Q: What does r2SCAN+rVV10 give for monoclinic Y₄PI₅ [C2/m]?
A: The net magnetic moment is 0.0 μB/atom.

Task: estimate the r2SCAN result for tetragonal Zr₂RuPd₂ [I4/mmm].
Answer: net magnetic moment 0.0 μB/atom

Q: What does r2SCAN give for tetragonal Mn₅CdSb₃ [P4/nmm] (remark: the magnetic order is undecided)?
A: The net magnetic moment is 0.2 μB/atom.

Q: What does r2SCAN give for monoclinic CuAgAl [P2/m]?
A: The net magnetic moment is 0.0 μB/atom.

Task: estimate the r2SCAN+rVV10 result for monoclinic Zn₈In₈Sb₈HTe₈ [Cm].
Answer: net magnetic moment 0.0 μB/atom

Q: What does r2SCAN+rVV10 give for orthorhombic Ca₄GeSi [Pmc2₁]?
A: The net magnetic moment is 0.0 μB/atom.

Q: What does r2SCAN give for MgRe2N4 [Cmm2]?
A: The net magnetic moment is 0.0 μB/atom.

Task: estimate the r2SCAN result for cubic Na₈Al₆Si₆O₂₅ [P23].
Answer: net magnetic moment 0.0 μB/atom

Task: estimate the HSE06 result for monoclinic Ca₂WO₅ [P2₁/c].
Answer: net magnetic moment 0.0 μB/atom

Task: estimate the r2SCAN+rVV10 result for monoclinic Hg₂P₂Se₆ [C2/c].
Answer: net magnetic moment 0.0 μB/atom

Q: What does PBEsol give for tetragonal Cs₄PtSn₉ [I4mm]?
A: The net magnetic moment is 0.0 μB/atom.

Task: estimate the r2SCAN result for triclinic Lu₄Al₂C₅ [P1̄].
Answer: net magnetic moment 0.0 μB/atom